{"formula": "K2MgGeSeS3", "sg": "Cm", "xc": "r2SCAN+rVV10", "calculated band gap [eV]": 2.96}
{"formula": "BaPt2Au4", "sg": "I4/mmm", "xc": "HSE03", "calculated band gap [eV]": 0.00}
{"formula": "Pt3Cd", "sg": "P4/mmm", "case": "lattice parameters set to Pt3Au values", "xc": "BEEF-vdW", "calculated band gap [eV]": 0.00}
{"formula": "Ba2LaZrO6", "sg": "C2/m", "xc": "HSE06", "calculated band gap [eV]": 0.00}
{"formula": "In2MnZnF6", "sg": "Fm-3m", "case": "under biaxial strain of -2% in the (110) plane", "xc": "PBEsol", "calculated band gap [eV]": 1.30}
{"formula": "Sr2SiO4", "sg": "I4/mmm", "xc": "LAK", "calculated band gap [eV]": 4.72}
{"formula": "BaTi2N3", "sg": "Immm", "xc": "r²SCAN", "calculated band gap [eV]": 0.00}
{"formula": "VS", "sg": "Cm", "xc": "HSE06", "remark": "doubtful: a missing or small moment may come from starting with too little spin, or none", "calculated band gap [eV]": 0.00}
{"formula": "V2MoAl", "sg": "Immm", "xc": "LDA", "calculated band gap [eV]": 0.00}
{"formula": "V6B3C", "sg": "Amm2", "xc": "HSE12", "calculated band gap [eV]": 0.00}
{"formula": "Ga3Al2BAs6", "sg": "P3m1", "xc": "PBEsol", "remark": "doubtful: the gap is so narrow that the bands may be crossed or inverted", "calculated band gap [eV]": 0.07}
{"formula": "ZrAgCu4", "sg": "F-43m", "xc": "r²SCAN", "calculated band gap [eV]": 0.00}
{"formula": "ordered Cu2Sn0.5Ge0.5S3", "sg": "Cm", "xc": "N12", "calculated band gap [eV]": 0.00}
{"formula": "Bi2STeCl2", "sg": "P3m1", "xc": "DSH", "calculated band gap [eV]": 1.85}
{"formula": "NaBrF2", "sg": "P63/mmc", "case": "16 GPa", "xc": "evGW0@PBEsol", "calculated band gap [eV]": 4.20}
{"formula": "SrAl2S4", "sg": "I422", "case": "-1.6% biaxial strain in the (110) plane", "xc": "DSH", "calculated band gap [eV]": 5.83}
{"formula": "NiAs-type MgTe", "sg": "P63/mmc", "case": "+1.5% biaxial strain in the (0001) plane", "measured": "unstrained MgTe (phase not stated): band gap 3.49 eV", "xc": "HSE06", "calculated band gap [eV]": 1.35}
{"formula": "SrV2O6", "sg": "C2/m", "xc": "HSE06", "calculated band gap [eV]": 4.52}
{"formula": "Ga7P5As2", "sg": "R3m", "xc": "HSE06", "calculated band gap [eV]": 1.96}
{"formula": "LaPtSbO6", "sg": "P312", "case": "under biaxial strain of +0.8% in the (0001) plane", "xc": "r2SCAN+D3(BJ)-ATM", "calculated band gap [eV]": 2.76}
{"formula": "Mn3HgTe4", "sg": "P1", "case": "uniaxial strain ε = -1.5% along [010]", "xc": "HSE12s", "calculated band gap [eV]": 1.94}
{"formula": "Ti3NbSi2", "sg": "Cmmm", "xc": "HSE06", "calculated band gap [eV]": 0.00}
{"formula": "Tl2Se5", "sg": "I4/m", "xc": "HSE06", "calculated band gap [eV]": 1.46}
{"formula": "CdZn7S4Se4", "sg": "P3m1", "xc": "HSE06", "calculated band gap [eV]": 1.87}